Simulation summary

rhombohedral Co-Ag-Sn compound Co2AgSn4 [R-3m, rhombohedral], (0001) surface, thickness t = 9.0 Å / PET-OMat-S (machine-learned potential) / surface energy: 0.76 J/m2
trigonal Co-Pd-Ni compound Co4Pd3Ni3 [P3m1, trigonal] / SevenNet-l3i5 (machine-learned potential) / heat of formation: 0.07 eV/atom
rutile SnO2, Ir_{Sn} defect, 1/8 substitution / HSE06 hybrid DFT / calculated widest band gap in the vicinity of the Fermi level: 1.750 eV / calculated gap between the highest occupied and lowest unoccupied levels: 1.750 eV / net spin magnetic moment per cell: 1 Bohr magnetons / max. atomic spin moment ms: 0.603 Bohr magnetons [lab value: undoped SnO2 (rutile, P42/mnm): band gap = 3.54 eV (298 K, direct)]
monoclinic Y4BiAs2Se [P2/m, monoclinic], Zr_{Y} defect (next to 3 As, 2 Bi and 1 Se), 1/16 substitution / PET-OMat-S (machine-learned potential) / ΔE_sub: 1.23 eV
rhombohedral Sb2S2Te [R3m, rhombohedral] / r2SCAN+D3(BJ) / lattice parameter a: 4.020 Å / c-axis length: 28.68 Å
tetragonal Ir-Rh-Ni-Al compound IrRhNi2Al4 [P4/mmm, tetragonal] / HSE06 hybrid DFT / calculated VBM–CBM gap: 0.00 eV
orthorhombic Ca-Rh-Zn compound CaRhZn [Pnma, orthorhombic], (1 1 0) surface, thickness t = 11.1 Å / DFT-LDA (remark: doubtful: it includes the strain energy of another functional's geometry) / surface energy: 1.69 J/m2
hexagonal La-Rh-In-Sn compound La3RhIn3Sn2 [P-62m, hexagonal] / HSE06 hybrid DFT / electronic density of states near the Fermi level (within about 0.2 eV): 0.299 states/eV per atom
hexagonal lanthanum nickel antimonide (LaNiSb) [P63/mmc, hexagonal] / DFT (PBEsol) / electronic density of states near the Fermi level (within about 0.4 eV): 0.591 states/eV per atom
Cs3F2Cl [P-3m1], (10-10) surface, 7.6 Å film / HSE06 hybrid DFT / mean NN distance: 2.796 Å / film thickness t from the outermost nuclear positions: 6.015 Å / minimum atomic pair distance r_min: 2.686 Å
cubic barium iron niobium oxide (Ba2FeNbO6) [Fm-3m, cubic] / PBEsol+DMFT (remark: not the ground state) / largest persistent d-electron local moment in the paramagnet: 4.703 Bohr magnetons / highest instantaneous on-site magnetic moment of the d electrons: 4.731 Bohr magnetons
Ga3Al5As8 [Pm], neutral As vacancy (site 5 of 8), 64-atom cell, from the pure elements / MACE-MPA-0 (machine-learned potential) / E_form: 3.15 eV